First-principles data

formula	system	method	remark	adsorption energy of the intact molecule, negative when bound [eV]
amorphous SiO2 with 4.1 OH per 100 Å² of surface	imidazole adsorbed, surface cell area 1.45 nm²	ωB97M-V//r2SCAN+rVV10	not checked against measurements; one patch of a glass that a learned potential made; the slab has a lower form	-1.26